Calculated properties

B2GP-PLYP-D3(BJ)//ωB97X-D3(BJ) run on WS⁻ formation by electron attachment to gas-phase WOS with loss of a neutral oxygen atom (remark: not checked against measurements; a ground state's spin is unsure; spin-contaminated) finished: thermochemical threshold energy at 0 K = 5.82 eV
ωB97M-V//ωB97X-D3(BJ) run on gaseous CF2=CFCH=CH2, name: 1,1,2-trifluoro-1,3-butadiene finished: vertical ionization energy = 9.12 eV, adiabatic ionization energy = 8.75 eV, adiabatic electron affinity = 0.02 eV
r²SCAN run on W at the fcc Rh Σ9 (114)[1-10] symmetric tilt GB, substituting for Rh 1.1 Å from the boundary plane, one solute atom per 1.23 nm² (remark: this method missed its lab check) finished: segregation energy from a substitutional site in bulk Rh (negative if bound) = -0.18 eV
harmonic transition-state theory on RPBE//rev-vdW-DF2 run on AlH(CH3)2F* + TaF4* → Al(CH3)2F* + TaHF4* on Al3Ta(110) (Al termination) (remark: no saddle, as the path falls straight to the products) finished: log10 of the forward rate constant in s⁻¹ (200 °C, per site at unit coverages) = 4.7, log10 of the forward rate constant in s⁻¹ (300 °C, per site at unit coverages) = 5.9, log10 of the forward rate constant in s⁻¹ (400 °C, per site at unit coverages) = 6.7, log10 of the backward rate constant in s⁻¹ (300 °C, per site at unit coverages) = 9.8
r²SCAN run on an O vacancy near the interface of amorphous HfO2 on amorphous InGaZn4O7, 0.9 Å into the amorphous InGaZn4O7 from interface 2, total charge 0, reaction: the O vacancy + H2 → 2 H on its cations (remark: one path at one site in one model; not checked against measurements) finished: reaction energy (final less initial state) = -0.37 eV
harmonic transition-state theory on rev-vdW-DF2 run on surface reaction SiH3OC(CH3)(CHC(CH3)(O))(ads) → acac(ads) + SiH3(ads) on IrSi(011) with Si termination (lattice parameters b < a < c), acac: acetylacetonate (remark: this method missed its lab check on barriers; the path may rise further; it probably has a faster way to split; only an estimate, as no saddle converged; further bonds break past the saddle) finished: log10 of the backward rate constant in s⁻¹ (300 °C, per site at unit coverages) = -5.6, log10 of the reaction probability per collision from the gas (300 °C) = 0.0
r²SCAN + one-dimensional multiphonon theory with HSE06 coupling run on cubic carbon [No. 227], substitutional Fe impurity, net spin 0 μB at charge 0 and 1 μB at charge -1 (remark: from an extrapolated curve; other routes probably dominate; such values missed their lab check badly, and real capture can be far faster) finished: direct multiphonon capture cross-section at 300 K (electron capture at charge 0) = 6.7e-18 cm²
harmonic transition-state theory on rev-vdW-DF2 run on dissociation of adsorbed SiH2Cl2 into adsorbed SiH2Cl and Cl on Cu(111) (remark: this method missed its lab check on barriers) finished: log10 of the forward rate constant in s⁻¹ (200 °C) = 8.3, log10 of the forward rate constant in s⁻¹ (300 °C) = 9.1, log10 of the forward rate constant in s⁻¹ (400 °C) = 9.7, log10 of the backward rate constant in s⁻¹ (300 °C, per site at unit coverages) = 5.1, log10 of the reaction probability per collision from the gas (300 °C) = -3.4
r²SCAN+rVV10 run on non-crystalline silicon oxycarbide containing 9 atom % C but no H (simulation cell Si42C10O64), reaction Si-C + NH3 → Si-NH2 + H-C of one molecule with one Si-C bond, at one 1.94 Å bond picked for a low transition state, with the attacked Si bonded to 3 O and 1 C, and the leaving C to 4 Si at angles of 106°, 110° and 114° to the bond, at the transition state (remark: the glass is a bond-switching model) finished: Bader charge of the attacked Si = 3.22 e, Bader charge of the leaving C = -2.68 e, Bader charge of the molecule's N = -1.52 e, Bader charge of the transferred H = 0.44 e
HSE06 on r²SCAN geometries run on InGaZnO4 (amorphous), O atom (bonded to 1 In, 1 Ga and 2 Zn; to 1 Ga and 2 Zn without the defect; 3.64 Å from the defect) at an O vacancy holding one H (charge -1; as H on metal; the missing O was bonded to 3 In and 1 Zn; nearest metals Zn at 1.7 Å, In at 2.0 Å, In at 2.3 Å, In at 2.3 Å and Zn at 3.0 Å) (remark: such values missed their lab check; a learned potential made the glass; it may ionize in a larger cell; metals trap two of the electrons, and in HSE06 such forms are almost never as stable as charge +1; the sign means little, as η is near 1) finished: quadrupole coupling C_Q of ¹⁷O = -1.45 MHz
harmonic transition-state theory on optB88-vdW//rev-vdW-DF2 run on elementary step Ru(CO)* + * → Ru* + CO* on Ru(10-15) (remark: the same calculation in rev-vdW-DF2 missed its lab check on barriers; an earlier saddle may be higher) finished: log10 of the forward rate constant in s⁻¹ (200 °C) = 10.5, log10 of the forward rate constant in s⁻¹ (300 °C) = 10.9, log10 of the forward rate constant in s⁻¹ (400 °C) = 11.1, log10 of the backward rate constant in s⁻¹ (300 °C, per site at unit coverages) = 11.3
transition-state theory on r²SCAN+rVV10 run on bare tungsten(110), reaction Hf(NMe2)4 → C8H23HfN4* + H* (by C-H scission; Hf(NMe2)4 = tetrakis(dimethylamido)hafnium) at a full inhibitor layer of N,N-dimethylaniline (bound by PhNMe2 → C8H10N* + ½ H2; 2.0 per nm²), less one molecule per cell,, 1.48 nm² cell, gas at 10 Pa (remark: not checked against measurements; with estimated vibrations) finished: Arrhenius activation energy of the reaction from the adsorbed state (250 °C) = 0.41 eV, log10 of the prefactor of the reaction from the adsorbed state in s⁻¹ (250 °C) = 13.1, log10 of the rate constant of the reaction from the adsorbed state in s⁻¹ (250 °C) = 9.2, log10 of the reverse rate constant in s⁻¹ (250 °C) = 1.4, log10 of the reaction probability per collision (250 °C) = -1.6
r²SCAN-D4//ωB97X-D3(BJ) run on gas-phase dissociation CoCp(CO)2 → CoCp(CO) + CO (remark: not checked against measurements; the double hybrid and the other functionals disagree) finished: bond dissociation energy at 0 K = 1.96 eV
B2GP-PLYP-D3(BJ)//ωB97X-D3(BJ) run on the gas-phase dissociative electron attachment e⁻ + Fe(CO)4(OH2) → Fe(CO)4⁻ + H2O (remark: not checked against measurements; the double hybrid and the other functionals disagree; spin-contaminated) finished: thermochemical threshold energy at 0 K = -0.54 eV
r²SCAN run on a-In-Zn-O (cation ratio In:Zn = 2:1), O atom (bonded to 2 In and 1 Zn; 3.68 Å from the defect) at interstitial H (charge +1; as a hydroxyl; nearest metals Zn at 2.4 Å, Zn at 2.5 Å, In at 2.6 Å, In at 2.7 Å and In at 2.9 Å) (remark: not checked against measurements; a learned potential made the glass; without the cell's charged background, about 0.2 eV higher per unit of positive charge; with the core hole its sign may differ) finished: initial-state O 1s binding-energy shift (relative to its element's mean in the defect-free film) = 0.44 eV, initial-state O 1s binding-energy shift (relative to the same atom without the defect) = 0.28 eV
HSE run on Si dangling bond (backed by three N) with added H near the interface of SiO2 on Si3N4, 6.8 Å into the amorphous Si3N4 from interface 1 (remark: one site in one model; a nearby site is lower; a lower state of another sort isn't counted; a lower structure may be missing; not checked against measurements) finished: binding energy (positive if bound) relative to a free H atom (charge 0 before and after) = 3.78 eV